Simulation summary

Q: What does r2SCAN+rVV10//rev-vdW-DF2 give for Ru(EtCp)2 adsorbed on Ru(10-11) (remark: the same calculation in rev-vdW-DF2 missed its lab check on binding energies)?
A: The harmonic Gibbs free energy of adsorption at 10 Pa and 200 °C is -0.78 eV, the harmonic Gibbs free energy of adsorption at 10 Pa and 300 °C is -0.50 eV and the harmonic Gibbs free energy of adsorption at 10 Pa and 400 °C is -0.22 eV.

Q: What does r2SCAN-D4//ωB97X-D3(BJ) give for the gas-phase dissociative ionization e⁻ + C2H5Br → CH3CHBr⁺ + H + 2 e⁻ (parent molecule: bromoethane)?
A: The thermodynamic threshold energy at 0 K is 11.76 eV.